BLYP+D3(BJ) run on zincblende ZnS, sheared by +6.75% between the [110] and [001] axes finished: static dielectric constant κ = 9.0 [observed: unstrained ZnS (sphalerite, F-43m): static permittivity = 8.3 (mineral)]
AM05 run on Cs2MoBr6 in Fm-3m finished: net spin moment = 0.22 μB/atom
OFR2 run on Ir2NiGa in P4/mmm finished: E_form = -0.20 eV per atom
r2SCAN run on LaYGaAl in Amm2 finished: electrical resistivity at 300 K = 92.5 uOhm cm
LDA run on SnPtS2Te2 in P2/m (remark: doubtful: it relaxed to a cell whose proportions differ from the given one's by over 8%) finished: E_form = -0.39 eV per atom
HSE06 run on ordered Mg0.75Hg0.25Te in P-43m, at 6 gigapascals (remark: without LO-TO splitting) finished: highest phonon wavenumber at q = 0 (without LO–TO splitting) = 310 cm-1
r2SCAN run on Ga3B4P7 in I-4m2, (100) plane strained biaxially by -1% finished: lowest optical phonon frequency at Γ (imaginary shown as negative) = 85.79 cm-1
PBEsol run on Ag5Cu3 in P4/mmm, +1.5% uniaxial deformation along [110], cell otherwise fixed (remark: without LO-TO splitting) finished: highest phonon wavenumber at q = 0 (without LO–TO splitting) = 226 cm-1